Q: What does r2SCAN+rVV10 give for rhombohedral Ge2HgS2 (R-3m)?
A: The Bader volume averaged over Hg sites is 34.2 Å^3, the Bader volume averaged over Ge sites is 15.8 Å^3 and the Bader volume averaged over S sites is 25.1 Å^3.

Q: What does r2SCAN+rVV10 give for rhombohedral AsLa8P3Se4 (R-3m)?
A: The DOS(EF) is 0.41 per eV per atom.

Task: estimate the r2SCAN result for Ca10Si6F (I-42m).
Answer: total magnetic moment per atom 0.06 μ_B/atom

Task: estimate the r2SCAN+rVV10 result for rhombohedral O2PtRb4 (R-3m).
Answer: ab-plane effective electron mass 1.6 mₑ and c-axis electron effective mass 1.1 mₑ

Task: estimate the r2SCAN shifted to the HSE06 gap result for monoclinic F8HgK2Sr (P2/m).
Answer: calculated optical absorption onset relative to Eg 0.14 eV, energy at which direct absorption first reaches 10 per micrometre 1.71 eV and photovoltaic efficiency limit of a 0.5 μm film from direct optical transitions 27.0 %

Task: estimate the r2SCAN result for Au4Sn (C2/m).
Answer: spectral reflectance R(λ) at 450 nm 65 %, spectral reflectance R(λ) at 550 nm 75 %, spectral reflectance R(λ) at 633 nm 77 % and spectral reflectance R(λ) at 650 nm 78 %

Task: estimate the r2SCAN result for TbPdZn (P-62m).
Answer: imaginary part of the interband dielectric function at 0.5 eV 105, imaginary part of the interband dielectric function at 0.75 eV 65, imaginary part of the interband dielectric function at 1 eV 36, imaginary part of the interband dielectric function at 1.25 eV 25, imaginary part of the interband dielectric function at 1.5 eV 18 and imaginary part of the interband dielectric function at 2 eV 12

Task: estimate the r2SCAN+U shifted to the HSE06 gap result for rhombohedral Cr2MoO6Y (R3).
Answer: calculated optical absorption onset relative to Eg 1.07 eV, energy at which direct absorption first reaches 10 per micrometre 4.03 eV, absorption coefficient at 589 nm from direct transitions 0.00 per μm and photovoltaic efficiency limit of a 0.5 μm film from direct optical transitions 0.6 %